Computed values

Q: What does r2SCAN+rVV10 give for an unsupported 8-cation-layer HfO2 (100) slab cleaved from the tetragonal P42/nmc phase (indexed on a 3.6 × 3.6 × 5.2 Å cell, 2×1 cell, bare) (remark: not checked against measurements; it may have no barrier to the lower form; only metastable)?
A: The tensile surface stress along the 10.31 Å in-plane lattice vector (compression negative) is 0.49 N/m, the surface stress σs perpendicular to the 10.31 Å cell vector (negative if compressive) is 8.30 N/m and the absolute value of the shear surface stress τxy with x parallel to the 10.31 Å lattice vector is 0.23 N/m.